Simulation summary

crystal; symmetry; system; theory; result
Ti4Nb3Al9; P4/mmm; Hf_Ti center (site 2 of 3), 1 out of 8; PBEsol; electronic DOS in a window of about ±0.4 eV centered on the Fermi energy 0.630 states/eV per atom
ordered K0.5Na0.5Ta0.5Nb0.5O3; Pmmm; -; PBEsol; V/N 12.5 Å3/atom